Simulation summary

a-InGaZnO4 (cooling rate 3 K/ps), O atom (bonded to 1 In and 2 Ga; 2.91 Å from the defect) at interstitial H (charge -1; as a hydroxyl; nearest metals Ga at 2.3 Å, Ga at 2.5 Å, In at 2.7 Å, In at 2.9 Å and Ga at 2.9 Å) by DFT (r2SCAN) (remark: such values missed their lab check; a learned potential made the glass; it may ionize in a larger cell; metals trap two of the electrons, and in HSE06 such forms are almost never as stable as charge +1; includes a lasting rearrangement of the glass) → ¹⁷O quadrupolar coupling constant C_Q 5.88 MHz, EFG tensor asymmetry 0.24